We ran PBEsol on rescaled r2SCAN geometries on iodine trapped by the nickel vacancy in NiAl (Pm-3m) (I adjacent to 8 Al and 6 Ni) (remark: not checked against measurements; the lowest interstitial has a host atom off its site, which may take a high barrier to reach; the small cell strains the interstitial, raising its energy) and found that its binding energy of interstitial I to the vacancy (positive if they attract, without zero-point energy) is 4.07 eV and its binding energy of interstitial I to the vacancy (positive if they attract, with zero-point energy from r2SCAN) is 4.07 eV.